Simulation summary

r²SCAN run on amorphous InGaZnO4 of low density (4.75 g/cm³), Ga atom (bonded to 4 O; 3.86 Å from the defect) at an O vacancy (charge +2; the missing O was bonded to 2 In and 1 Zn; nearest metals Zn at 2.4 Å, Zn at 2.8 Å, In at 2.9 Å, Ga at 3.9 Å and Zn at 4.0 Å) (remark: such values missed their lab check; a learned potential made the glass; includes a lasting rearrangement of the glass) finished: quadrupole coupling C_Q of ⁷¹Ga = 23.1 MHz, field-gradient asymmetry η = 0.48